Computed values

When Ge3Si (P3m1) is calculated with optB88-vdW, the energy of formation is 0.0 eV per atom.
We ran HSE06 on tetragonal ZrSn (P4/mmm, #123) (remark: doubtful: it includes the strain energy of another functional's geometry) and found that its energy of formation is -0.5 eV per atom.